Computed values

V_Ga–2H near the a-SiO2/a-InGaZnO4 interface, depth in a-InGaZnO4 = 2.6 Å, relative to interface 1; TASK (remark: one site in one model; a metastable level in HSE06; includes a wider rearrangement of the stack; the same calculation in HSE06 missed its lab check); (+1/0) charge transition level above the VBM of amorphous InGaZnO4 1.03 eV
N_O point defect close to the interface of amorphous Al2O3 on amorphous InGaZnO4, depth in a-InGaZnO4 = 0.2 Å, relative to interface 1; HISS (remark: one site in one model; a metastable level in HSE06; the same calculation in HSE06 missed its lab check); (+1/0) charge transition level above the VBM of amorphous InGaZnO4 2.41 eV